{"formula": "VNbO4", "sg": "P-421m", "case": "spin polarization neglected", "xc": "PBE", "ΔE with respect to the FM-initialized state [meV per V atom]": 378.4}
{"formula": "HfVO4", "sg": "I-4m2", "case": "spin polarization neglected", "xc": "PBEsol", "ΔE with respect to the FM-initialized state [meV per V atom]": 137.9}
{"formula": "HfWV2O8", "sg": "Cmmm", "case": "AFM stacking of FM (110) layers", "xc": "LDA", "remark": "doubtful: it includes the strain energy of another functional's geometry", "ΔE with respect to the FM-initialized state [meV per V atom]": 3.56}
{"formula": "V2STe2", "sg": "P-6m2", "case": "AFM stacking of FM (0001) layers", "xc": "TPSS", "remark": "doubtful: it includes the strain energy of another functional's geometry", "ΔE with respect to the FM-initialized state [meV per V atom]": 0.27}
{"formula": "WVO4", "sg": "P21/c", "case": "spin polarization neglected", "xc": "PBE+U", "remark": "doubtful: it includes the strain energy of another functional's geometry", "ΔE with respect to the FM-initialized state [meV per V atom]": 1467}
{"formula": "V2TaNbO8", "sg": "Pm", "case": "AFM stacking of FM (010) layers", "xc": "vdW-DF-C09", "remark": "doubtful: it includes the strain energy of another functional's geometry", "ΔE with respect to the FM-initialized state [meV per V atom]": 178.8}
{"formula": "WVSe4", "sg": "P21/c", "case": "spin polarization neglected", "xc": "RPBE", "remark": "doubtful: it includes the strain energy of another functional's geometry", "ΔE with respect to the FM-initialized state [meV per V atom]": 135.4}
{"formula": "BaVSe3", "sg": "P63/mmc", "case": "AFM stacking of FM (0001) layers", "xc": "LDA", "remark": "doubtful: it includes the strain energy of another functional's geometry", "ΔE with respect to the FM-initialized state [meV per V atom]": 9.97}
{"formula": "ScVZn2", "sg": "P4/mmm", "case": "AFM stacking of FM (100) layers", "xc": "LDA", "remark": "doubtful: it includes the strain energy of another functional's geometry", "ΔE with respect to the FM-initialized state [meV per V atom]": -120.9}